First-principles data

- LaIrAl₂ [R3m, rhombohedral]: DFT (PBEsol) mean atomic volume 21.4 Å3/atom
- TeS [P1, triclinic], N atom occupying a S lattice site (NS) (site 3 of 3), 1 in 12: BLYP calculated largest gap near E_F 0.357 eV, calculated occupied-unoccupied gap 0.000 eV
- Fr₂ThI₆ [P3̄m1, trigonal], (101̄0) surface plane, 14.5 Å film: r2SCAN+D3(BJ)-ATM surface energy per unit area 0.13 J m⁻²
- Sc2GaAl3N6 [P4mm], Ti substituting for Sc (site 1 of 2), 1 in 8: r2SCAN meta-GGA a 3.008 angstrom, lattice parameter c 12.63 angstrom, mean dopant-site bond length (CN = 6) 2.100 angstrom, ΔV_atom/V_atom -1.014 %
- RbKSb2S4 [C2], (100) surface, 19.0 Å film: HISS calculated electronic band gap 2.69 eV
- Nb4VRu [P4/mmm]: HSE06 hybrid DFT (remark: doubtful: it includes the strain energy of another functional's geometry) E_f -0.18 eV/atom
- Ga₂AsSb [Pmn2₁, orthorhombic], (100) surface plane, 6.2 Å film: DFT (PBEsol) ionization potential 4.83 eV
- laitakarite (Bi4Se3) [R-3m], V substituting for Bi (3-fold site), 1 in 16: DFT-LDA (remark: doubtful: it includes the strain energy of another functional's geometry) substitution energy 2.53 eV